Simulation summary

amorphous SiO$_{2}$ surface bearing 4.1 OH groups per nm², reaction O-H* + Hf(OiPr)4 → O-Hf(OiPr)3* + iPrOH (Hf(OiPr)4 = tetraisopropoxohafnium) at a full inhibitor layer of acetic acid (bound by AcOH + OH* → C2H3O2* + H2O; 3.4 per nm²), less one molecule per cell,, cell footprint 1.45 nm², gas pressure set to 10 Pa | transition-state theory on r2SCAN+rVV10 (remark: not checked against measurements; an unconfirmed saddle; one patch of a glass that a learned potential made; the slab has a lower form; with estimated vibrations) | Arrhenius E$_{a}$ of the reaction from the adsorbed state at 250 °C 0.70 eV | log10 of the attempt frequency for reaction from the adsorbed state in s⁻¹ at 250 °C 13.1 | log10 of the first-order rate constant for reaction of the adsorbed species, in s⁻¹, at 250 °C 6.4 | log10(k_−1/s⁻¹) for the reverse step at 250 °C 6.2 | log10 of the reactive uptake coefficient at 250 °C 0.0
clean tungsten (110) surface, reaction HfCp(NMe2)3 → C11H22HfN3* + H* (by C-H scission; HfCp(NMe2)3 = (cyclopentadienyl)tris(dimethylamido)hafnium) at a full inhibitor layer of 1,3-dimethylimidazol-2-ylidene (bound by IMe → C5H7N2* + ½ H2; 3.4 per nm²), cell footprint 1.48 nm², gas pressure set to 10 Pa | transition-state theory on optB88-vdW//r2SCAN+rVV10 (remark: not checked against measurements; an unconfirmed saddle; with estimated vibrations) | Arrhenius E$_{a}$ of the reaction from the adsorbed state at 250 °C 1.76 eV | log10 of the first-order rate constant for reaction of the adsorbed species, in s⁻¹, at 250 °C -8.7 | log10 of the reactive uptake coefficient at 250 °C -19.2